Computed values

At the PBEsol on r²SCAN+rVV10 geometries level, a nonpolar o-phase (Pbcn) HfO2 (111) film with 4 layers of metal ions and vacuum on both sides (bare slab, Miller indices for a 4.9 × 5.7 × 5.2 Å cell) (remark: not checked against measurements; it may have no barrier to the lower form; only metastable) shows a surface energy γ (mean of both faces) of 1.37 J/m2, an energy measured from that of the bulk P21/c monoclinic structure of 648.7 meV per cation and an absolute electrostatic potential energy difference between the vacuum regions on either side of the slab of 0.00 eV.
According to r²SCAN with semicore states, an O atom (bonded to 3 Ga at 1.81 to 1.88 Å) in am-Ga2O3 (non-defective cell, melt-quench realization 3) (remark: such values missed their lab check; a learned potential made the glass) has a C_Q(¹⁷O) of 5.29 MHz.
At the scalar-relativistic r²SCAN level, an isolated pair of neutral O and Zr atoms (lowest electronic state found, positive if the Zr end is positive) shows a dipole moment at a separation of 0.45 Å of 1.06 D, a dipole moment at a separation of 0.5 Å of 0.97 D, a dipole moment at a separation of 0.6 Å of 1.40 D, a dipole moment at a separation of 0.7 Å of 0.64 D, a dipole moment at a separation of 0.8 Å of -0.10 D and a dipole moment at a separation of 0.9 Å of -3.95 D.
According to r²SCAN ΔSCF on r²SCAN+rVV10 geometries, an N atom (bonded to 2 C and Al, and to Al of the surface; one of 2 alike) of intact adsorbed Al(NMe2)3 on bare NiAl (110) substrate (adsorption density 1.08 nm⁻²) (remark: its lab check passed, but had no case like this) has a BE(N 1s) relative to the Fermi edge with single-line experimental calibration of 398.49 eV.
At the B3LYP-D4/C-PCM level, P–O bond cleavage in PO(OH)2-OPO(OH)2 (phosphosilicate glass model cluster) via acidic hydrolysis with aqueous H3O⁺ (with 3 extra explicit water molecules and 1 M etchant, via an associative route) (remark: this method missed its lab check; probably too high, as the hydronium must stay beside the bond) shows a free energy rise between the two structures that determine the ωB97M-V barrier (25 °C) of 103.1 kJ mol⁻¹.
According to optB88-vdW//r²SCAN+rVV10, the reaction butanal → C4H7O* + H* (by C-H scission) on Cu2O(100) with 5.6 bridging OH per nm² (a model of copper's native oxide) (1.43 nm² cell) (remark: r2SCAN+rVV10 missed its lab check on barriers) has an activation energy from the adsorbed state of 1.58 eV and a TS energy relative to separated reactants of 0.82 eV.
At the HSE06 level, P on the O site in MgO (Fm-3m) (charge 0, spin 1/2, about D3d symmetry, nucleus: O with 6 Mg at 2.06 to 2.15 Å, 3.08 Å from the atom with the most spin, mean of 6 alike) shows a smallest-magnitude principal value of the ¹⁷O hyperfine tensor of 2.14 MHz, an intermediate-magnitude principal value of the ¹⁷O hyperfine tensor of 2.33 MHz, an oxygen-17 hyperfine interaction tensor eigenvalue farthest from zero of 2.35 MHz and a core spin-polarisation contribution to A_iso(¹⁷O) of -0.17 MHz.
At the r²SCAN level, Y on the W site in O3W (P2_1/c) (remark: this charge state isn't settled) shows a Bader charge of the Y atom in charge state -1 of 2.32 e and a Bader charge of the Y atom in charge state -3 of 2.29 e.
At the rev-vdW-DF2//r²SCAN+rVV10 level, the reaction AlH2* + F* + SiH4(g) → AlH3* + SiH3F(g) at a top Al atom (originally bonded to 2 O and 2 F) on amorphous Al2O3 with 7.2 F/nm² (surface unit cell of 1.11 nm²) (remark: not checked against measurements; a state may be metastable; one patch of a glass that a learned potential made; the surface is metastable, as it has a lower form) shows a ligand-uptake reaction energy of 1.30 eV.
At the PBEsol on HSE06 geometries level, an interstitial H atom complexed with a substitutional Ag impurity in Si-I (charge -1, spin 1/2, about Cs symmetry, nucleus: Si with 4 Si at 2.36 to 2.37 Å, 3.84 Å from the atom with the most spin, mean of 2 alike) (remark: not fully relaxed) shows a spin-up minus spin-down electron count in the atom's Voronoi cell of 0.032 electrons.
According to RPBE//rev-vdW-DF2, AlH(CH3)* → Al(CH3)* + H* on Al/Co-terminated CoAl(110) has an activation energy from the adsorbed reactant of 0.03 eV.
At the transition-state theory on r²SCAN+rVV10 level, the reaction O-H* + HfCl4 → O-HfCl3* + HCl at a full inhibitor layer of acetylacetone (enol) (bound by Hacac + OH* → C5H7O2* + H2O; 2.5 per nm²), less one molecule per cell, on disordered RuO2 adlayer on Ru(0001) with surface OH coverage of 3.8 per nm² (model of native RuOx on Ru) (1.57 nm² slab cell, gas phase at 10 Pa) (remark: not checked against measurements; an unconfirmed saddle; one patch of a glass that a learned potential made; with estimated vibrations) shows an Arrhenius Ea of the reaction from the adsorbed state at 250 °C of 0.28 eV, a log10(A / s⁻¹) for the reaction from the adsorbed state at 250 °C of 13.1, a lg(k/s⁻¹) for the reaction starting from the adsorbed state, 250 °C of 10.4 and a base-10 logarithm of the reactive sticking coefficient, 250 °C of 0.0.